Computed values

GeTe [R3m, No. 160], polar rhombohedral structure, in biaxial tension in (0001), equal strains in the plane, free along its normal | r²SCAN | volume change (at 0.8% biaxial strain): 0.7 % | volume change (at 2% biaxial strain): 1.9 %
NbN [Fm3̄m, No. 225], sheared along [11̄0] on (111), cell otherwise free to relax | RPBE (remark: in r2SCAN the structure is unstable, or nearly so, even before it's strained) | true shear stress (at 1.4% shear strain): 1.78 GPa | true shear stress (at 3.5% shear strain): 4.72 GPa | true shear stress (at 7% shear strain): 9.28 GPa | true shear stress (at 8.8% shear strain): 11.1 GPa | true shear stress (at 9.6% shear strain): 11.7 GPa | true shear stress (at 10.5% shear strain): 12.1 GPa
CH₃CH(CH₃)OH* → CH₃CH(CH₂)OH* + H* on Mo(110) precovered with 3.6 PF₃/nm², surface cell area 1.12 nm² | rev-vdW-DF2 | C-H distance in the transition state (breaking bond): 1.51 Å | magnitude of the transition state's imaginary frequency (rigid slab): 986 cm-1 | net Bader charge on the adsorbate in the transition state: -0.28 e | zero-point correction to the forward barrier: -0.16 eV
4H-SiC [P63mc], B on C's site next to P on Si's site, 4H polytype, charge +1, spin 1/2, on the quasi-cubic site of C and the quasi-cubic site of Si, about C1 symmetry, nucleus: Si with 3 C at 1.87 to 1.90 Å and 1 B at 2.02 Å, 2.02 Å from the atom with the most spin | DD-PBE0 on HSE06 geometries | net spin on the atom (in its Voronoi cell): 0.066 electrons
hydroxylated bixbyite In2O3(111), with 3.4 bridging OH per nm², reaction OH* + N2H4 → NHNH2* + H2O (surface group's replacement), 1.78 nm² cell | rev-vdW-DF2//r2SCAN+rVV10 (remark: not checked against measurements) | adsorption energy before reaction (negative if bound): -1.27 eV | reaction energy (from the separated reactants to the separated products): -0.29 eV | reaction energy (from the separated reactants to the adsorbed products, before desorption): -0.88 eV | desorption energy of the gaseous product: 0.59 eV
periodic bulk crystal of AgCl [Fm-3m], etch reaction AgCl(s) + DME(g) → AgCl(DME)(g) (DME = 1,2-dimethoxyethane) | rev-vdW-DF2//r2SCAN+rVV10 (remark: only r2SCAN+rVV10 has a lab check's verdict) | overall reaction energy per atom removed: 1.01 eV
the reaction HCOOH* → COOH* + H* on Ru(0001) precovered with 0.6 cymene per nm², 1.59 nm² cell, cymene: p-cymene | harmonic transition-state theory on optB88-vdW//rev-vdW-DF2 (remark: the same calculation in rev-vdW-DF2 missed its lab check on clean surfaces' barriers; any barrier to entering the layer is left out) | log10 of the reaction probability per collision from the gas (300 °C, if the layer doesn't block it): -0.1
interstitial C near the interface of amorphous HfO2 on amorphous InGaZn4O7, 4.3 Å into the amorphous HfO2 from interface 1, bonded to 3 O at charge +4, bonded to 1 Hf + 2 O at charge +2 | HSE06 (remark: one site in one model; a metastable level; includes a wider rearrangement of the stack; not converged with the cell's size; this method missed its lab check) | transition level above valence band of amorphous InGaZn4O7 (+3/+2): 2.39 eV | transition level below conduction band of amorphous InGaZn4O7 (+3/+2): 0.08 eV | transition level above valence band of amorphous HfO2 (+3/+2): 2.22 eV | transition level below conduction band of amorphous HfO2 (+3/+2): 3.33 eV
reconstructed adsorbate-free β-Si₃N₄(0001), one impact of a neutral 25 eV Ar atom, normal incidence, aimed at a point 0.1 Å from the middle of the widest gap between the top atoms, trajectory passing 0.24 Å from N 1.7 Å below the top and 1.54 Å from Si 1.9 Å below the top, slab at 0 K, at peak force on the projectile | r2SCAN+rVV10 on r2SCAN geometries (remark: not checked against measurements; one trajectory, not a mean) | potential energy (relative to the slab at rest and the projectile far away): 10.00 eV
In-Ga-O in the amorphous phase (In:Ga at. ratio 2:1), In atom (bonded to 6 O at 2.01 to 2.32 Å), undefected host, quenched structure no. 6 | r2SCAN with semicore states (remark: such values missed their lab check, which had only other elements; a learned potential made the glass) | quadrupole coupling C_Q of ¹¹⁵In: -387 MHz
amorphous SiO₂ with 4.1 F atoms/nm², P atom (bonded to 3 O and C) of intact adsorbed BuPO3H2, adsorbed at a surface density of 0.69 × 10¹⁴ per cm² | r2SCAN ΔSCF on r2SCAN+rVV10 geometries (remark: not checked against measurements; one small patch, and a learned potential made the glass; the surface is metastable, as it has a lower form) | core-level P 2p3/2 binding-energy shift (relative to P bonded to 3 O and C in gaseous BuPO3H2): 1.67 eV | initial-state part of the P 2p3/2 shift (relative to P bonded to 3 O and C in gaseous BuPO3H2): 2.59 eV | final-state (screening) part of the P 2p3/2 shift (relative to P bonded to 3 O and C in gaseous BuPO3H2): -0.92 eV
Si2N2O [Cmc21], C on N's site next to C on N's site, charge -1, spin 1/2, about C1 symmetry | DD-PBE0 on HSE06 geometries | net spin on all the C atoms: 0.85 electrons | net spin on all the N atoms: 0.05 electrons | net spin on all the O atoms: 0.04 electrons | net spin on all the Si atoms: 0.06 electrons
In-Ga-O in the amorphous phase (In:Ga at. ratio 3:1), H atom (neighbours Ga at 1.60 Å (which has 4 O); nearest O at 2.34 and 2.55 Å) at interstitial H (charge -1; as H on metal; nearest metals Ga at 1.6 Å, Ga at 2.9 Å, In at 2.9 Å, In at 3.0 Å and Ga at 3.2 Å) | HSE06 on r2SCAN geometries (remark: such values missed their lab check, which had only other elements; a learned potential made the glass; usually not the lowest form at this charge) | quadrupole coupling C_Q of ²H: 0.059 MHz | field-gradient asymmetry η: 0.07
ZnO, Pd substitutional on Zn, charge 0, spin 1, about Cs symmetry, nucleus: O with 4 Zn at 1.97 to 1.99 Å, 5.11 Å from the atom with the most spin, mean of 3 alike | PBEsol on HSE06 geometries | isotropic ¹⁷O hyperfine coupling a: -1.90 MHz | axial ¹⁷O hyperfine coupling b (A∥ = a + 2b): -0.59 MHz | quadrupole coupling eQVzz/h of ¹⁷O: 0.14 MHz | net spin on the atom (in its Voronoi cell): 0.007 electrons
VSi₂ [P6₂22, No. 180], Pᵢ diffusion, via kick-out of Si by P, along the slowest diffusion direction, in the (001) plane | r2SCAN + harmonic transition-state theory (remark: not checked against measurements; one saddle of the network is mostly a move of host atoms, with an assumed prefactor; a lower path may have been missed; most of the impurity would be trapped at vacancies, so a measured diffusivity would be lower) | log10 of the diffusivity in m²/s (100 °C): -25.9 | log10 of the diffusivity in m²/s (400 °C): -17.1 | log10 of the diffusivity in m²/s (800 °C): -13.0 | activation energy of diffusion (Arrhenius slope at 400 °C): 1.46 eV | log10 of the diffusion prefactor D0 in m²/s (400 °C): -6.1
a shorted capacitor of polar (Pca21) ZrO2 (001) between Ti-ended TiN(111) electrodes, 8 cation planes thick, rock-salt TiN strained to fit the film, abrupt single-domain model, polarization counted from cubic fluorite, with 1/2 O removed and 1/2 N added for each outermost cation at its top interface, polarized toward the top interface | RPBE on r2SCAN+rVV10 geometries (remark: not checked against measurements; a band edge is near the Fermi level in r2SCAN+rVV10, so carriers may spill into the film; electrons in the film probably pin an interface's barrier; a band edge is near the Fermi level in r2SCAN+rVV10, so carriers may spill into the film in the reference capacitor; electrons in the film probably pin an interface's barrier in the reference capacitor) | shift of the top interface's electron barrier from the stoichiometric interface's: -0.07 eV
SrF₂(111) slab, reaction Sr* + en(g) → Sr(en)* (en = ethylenediamine) at a top Sr atom (originally bonded to 7 F), 1.29 nm² surface cell | r2SCAN+rVV10 (remark: not checked against measurements) | reaction energy of the ligand's uptake: -0.92 eV
bare Rh(111), etch step CCl4(g) → CCl3 (on 2 Rh) + Cl (on 3 Rh), where the CCl3 is held only through its Cl, with no bond from its C to the surface (CCl4 breaking its C-Cl bond), 0.99 nm² cell | r2SCAN+rVV10 (remark: not checked against measurements; a far lower form of the product probably exists; r2SCAN+rVV10's magnetism here may be an artefact) | reaction energy (from the separated reactants to the product): -1.79 eV
Si dangling bond (backed by two O and one Si) with added CH3 near the interface of SiO2 on Si(001) (model 2), d_int = 0.9 Å (in a-SiO₂, from interface #1) | HSE06 (remark: one site in one model; a nearby site is lower; a lower state of another sort isn't counted; the site was built around H, so may be tight; a lower structure may be missing; its depth differs with its charge; not checked against measurements) | binding energy (positive if bound) relative to a free CH3 radical (charge 0 before and after): 3.43 eV
HfZrO₄ [Pc, No. 7], Si substitutional on Hf adjacent to a F substitutional on O, polar orthorhombic phase, Hf and Zr in alternate (001) planes, charge 0, spin 1/2, on the O site with 2 Hf and 1 Zr at a mean 2.11 Å, about C1 symmetry, nucleus: Zr with 7 O at 2.10 to 2.29 Å, 3.3 Å from the atom with the most spin | HSE06 (remark: this charge is never the stable one) | quadrupole coupling eQVzz/h of ⁹¹Zr: 18.7 MHz | field-gradient asymmetry η: 0.17 | net spin on the atom (in its Voronoi cell): 0.008 electrons | net s spin on the atom (in its PAW sphere): 0.002 electrons | net d spin on the atom (in its PAW sphere): 0.006 electrons
an O vacancy with added N near the interface of amorphous Al2O3 on amorphous InGa3Zn2O8, 0.3 Å into the amorphous InGa3Zn2O8 from interface 1 | HISS (remark: one site in one model; shallow levels aren't counted; the passivant doesn't stay bonded at the defect; a nearby site is lower; a lower state of another sort isn't counted; includes a wider rearrangement of the stack; a more oxidized form may be more stable; its depth differs with its charge) | stable charge with the Fermi level at the VBM of amorphous InGa3Zn2O8: 5 e
added Bi atom in a-Cu₅₀Ta₅₀, starting positions at the largest voids, after relaxation, mean over sites | r²SCAN (remark: a learned potential made the glass) | Bader charge of Bi (at the easiest hop's saddle): -0.29 e | Bader volume of Bi (at the easiest hop's saddle): 21.8 Å³ | magnetic moment of Bi (at the easiest hop's saddle): 0 μB | distance from Bi to its nearest atom (at the easiest hop's saddle): 2.49 Å
non-crystalline MgSiO₃, reaction Mg-O + H2 → Mg-H + H-O of one molecule with one Mg-O bond, at one 2.02 Å Mg–O bond chosen for a low-energy product, with the attacked Mg bonded to 5 O and the leaving O bonded to 1 Si and 2 Mg at 91° and 137° to the bond | rev-vdW-DF2 on r2SCAN+rVV10 geometries (remark: barely checked against measurements; a learned potential made the glass; other bonds change too; probably about 0.2 eV too low, to judge by coupled cluster on molecules; the search is unsure in glasses with a metal) | activation barrier (from the molecule's lowest state beside the bond): 2.07 eV
In-Ga-O in the amorphous phase (In:Ga at. ratio 1:1), Ga atom (with a share of the trapped electrons; neighbours O at 1.87, 1.95 and 1.96 Å; nearest metal In at 3.06 Å; 1.57 Å from the defect) at an O vacancy (charge 0; the missing O was bonded to 3 In and 1 Ga; nearest metals Ga at 1.6 Å, In at 2.1 Å, In at 2.3 Å, In at 2.6 Å and In at 3.2 Å) | r²SCAN (remark: not checked against measurements; a learned potential made the glass; with the core hole its sign may differ) | initial-state Ga 1s binding-energy shift (relative to its element's mean in the defect-free film): -0.02 eV | initial-state Ga 1s binding-energy shift (relative to the same atom without the defect): 0.11 eV
H-decorated V_O near the interface of amorphous Al₂O₃ on ZnO(112̄0), d_int = 0.5 Å (in a-Al₂O₃, from interface #1) | HSE06 (remark: one site in one model; shallow levels aren't counted; the passivant doesn't stay bonded at the defect; its depth differs with its charge) | stable charge across the gap of ZnO: 3 e
gaseous Ru(CO)3(NCMe), name: (acetonitrile)tricarbonylruthenium | ωB97M-V//ωB97X-D3(BJ) (remark: not checked against measurements; the ion may have a lower form) | adiabatic electron affinity (the anion is rearranged): 0.96 eV
rutile-phase TiO₂ containing 2 B in place of Ti and 1 vacant O site per 8 formula units, space group P1, lowest-energy configuration sampled, fully relaxed at zero pressure, a ≤ b in the parent rutile frame | r2SCAN+rVV10 (remark: this method missed its lab check; the rutile cell is probably only metastable; the cell is polar, so this may be a frozen ferroelectric's response; undoped rutile TiO2 comes out much too soft) | soft-mode share of the ionic permittivity along c: 0.18
HfO₂ [Pca2₁, No. 29], O vacancy adjacent to a N substitutional on O, charge +3, at a 3-fold site of O, C1 symmetry, local vibrational mode: the only one, mainly a stretch of O-N | r²SCAN (remark: its lab check passed, but had no case like this; may lie within the host's longitudinal optical band) | harmonic wavenumber: 830 cm-1 | harmonic wavenumber (¹⁵N in place of ¹⁴N at the defect's N): 816 cm-1 | harmonic wavenumber (¹⁸O in place of ¹⁶O at an O 1.52 Å from the defect's N): 813 cm-1
an N vacancy near the interface of SiO2 on the polar faces of Al0.25Ga0.75N, 5.8 Å into the Al0.25Ga0.75N from interface 2, the N face, (000-1), of Al0.25Ga0.75N against SiO2, at a site bonded to 2 Al + 2 Ga, Fermi level at the VBM of Al0.25Ga0.75N, against N2 molecules | r²SCAN (remark: one site in one model; includes a wider rearrangement of the stack; not checked against measurements) | formation energy (charge +2): 2.18 eV | formation energy (charge +1): 2.40 eV | formation energy (charge 0): 5.09 eV | formation energy (charge -1): 8.06 eV
oxygen interstitial close to the amorphous Al₂O₃/amorphous SiO₂ interface, 0.1 Å past interface 2 into the amorphous SiO₂, for q = +1 bound to 1 Al + 1 O, for q = -2 bound to 3 Al, EF at the a-Al₂O₃ valence-band edge, reference O₂ molecules | r²SCAN (remark: one site in one model; not converged with the cell's size; not checked against measurements) | formation energy (charge +1): 1.64 eV
an adlayer of Me-amd on Co/Si-terminated CoSi2(110), 1.62 nm² cell, Me-amd: N,N'-dimethylacetamidinate | r2SCAN+rVV10//rev-vdW-DF2 (remark: not checked against measurements) | mean formation energy per adsorbate (0.6 per nm², against CH4(g), NH3(g) and H2(g)): 3.10 eV | mean formation energy per adsorbate (1.2 per nm², against CH4(g), NH3(g) and H2(g)): 3.15 eV | mean formation energy per adsorbate (1.9 per nm², against CH4(g), NH3(g) and H2(g)): 3.22 eV | mean formation energy per adsorbate (2.5 per nm², against CH4(g), NH3(g) and H2(g)): 3.26 eV | mean formation energy per adsorbate (3.1 per nm², against CH4(g), NH3(g) and H2(g)): 3.41 eV | mean formation energy per adsorbate (3.7 per nm², against CH4(g), NH3(g) and H2(g)): 3.74 eV
five-coordinate site of α-AlF₃(011̄2), top Al atom (originally bonded to 5 F) carrying 1 tfac (the surface has 1 F fewer; tfac = trifluoroacetylacetonate), 1.92 nm² surface cell | r2SCAN+rVV10 | Bader charge of the Al atom: 2.66 e | total Bader charge of the ligands: -0.83 e | outward displacement of the Al atom: 0.18 Å | length of the Al atom's shortest bond to the surface: 1.79 Å | number of the Al atom's remaining bonds to the surface: 5